{"formula": "pyrite-type SiN2", "case": "+2.4% biaxial strain in the (001) plane, other dimensions held", "xc": "PBEsol", "remark": "without LO-TO splitting", "highest optical phonon frequency at Γ [cm⁻¹]": 978}